Q: What does DFT-PBE give for trigonal ordered Si0.5Ge0.5 in P-3m1?
A: The bulk modulus B0 is 74 GPa.

Q: What does PET-OMAD-S (machine-learned potential) give for tetragonal InGa2P2As in I-4m2?
A: The bulk modulus B0 is 68 GPa.

Q: What does SevenNet-0 (machine-learned potential) give for monoclinic MgZnSi2O6 in C2/c?
A: The bulk modulus B0 is 92 GPa.

Task: estimate the PBE+D4 result for hexagonal ordered AlSe0.5S0.5 in P-6m2.
Answer: bulk modulus B0 35 GPa

Q: What does CHGNet 0.3.0 (machine-learned potential) give for Al?
A: The bulk modulus B0 is 51 GPa.
Experiment gives Al (Fm-3m) a bulk modulus of 75 GPa (pure, soft).

Task: estimate the DFT-PBE result for cubic ordered Ba0.25Sr0.75F2 in Pm-3m.
Answer: bulk modulus B0 61 GPa

Task: estimate the SevenNet-l3i5 (machine-learned potential) result for monoclinic Al3SbAs2O12 in C2.
Answer: bulk modulus B0 28 GPa

Task: estimate the MACE-MPA-0 (machine-learned potential) result for monoclinic MgZn5O6 in Cm.
Answer: bulk modulus B0 129 GPa